Task: estimate the r2SCAN+rVV10 result for orthorhombic Al2BN3 [#38].
Answer: mean distance from Al to its 3 nearest neighbours 1.801 Å

Task: estimate the DFT (r2SCAN) result for orthorhombic ordered Sr2Au3Al0.5Ga0.5 [#42].
Answer: mean distance from Al to its 3 nearest neighbours 2.527 Å

Task: estimate the DFT-PBEsol result for monoclinic BiAl3O6 [#5].
Answer: mean distance from Al to its 3 nearest neighbours 1.766 Å